PBEsol ΔSCF on r2SCAN+rVV10 geometries predicts that a C atom (in C4H12GaN2; bonded to 3 H and N; C-N 1.47 Å; one of 2 alike) of the adsorbed product of the step O-H* + Ga(NMe2)3 → O-Ga(NMe2)2* + HNMe2 on hydroxylated wurtzite ZnO(0001) surface with 5.6 OH per nm² in bridge sites (adsorbate coverage of 0.92 per nm²) (remark: its lab check passed, but had no case like this; the slab has an unscreened polarization field; the slab's own field lowers the top's lines by roughly 0.2 eV against the substrate's; the product may have lower forms) has a C 1s core-level binding energy (CLBE, from the surface's pre-adsorption vacuum level, aligned to one measured peak) of 288.77 eV.

PBEsol at r2SCAN's lattice gives F on O's site next to N on O's site in hexagonal La2O3 (space group P-3m1) (charge 0, at a 6-fold site of O and a 4-fold site of O, Cs symmetry, local vibrational mode: the only one) (remark: its lab check passed, but had no case like this; may lie within the host's longitudinal optical band) an ω_harm of 548 cm^-1.